DFT results

1. Ti6Mn3Al2Tl (Cmmm), on the lattice of Ti6Mn3TlIn2: PBEsol density of states within about 0.4 eV of the Fermi energy 0.696 states/eV per atom
2. TiNi5 (Cmmm): PBEsol (remark: without LO-TO splitting) highest-frequency Γ mode without LO–TO splitting 282 cm-1
3. HfGaAs (No. 129): PBEsol electrical resistivity at 300 K 30 μΩ cm
4. CoPtCu (No. 129): HSE06 calculated band gap 0.0 eV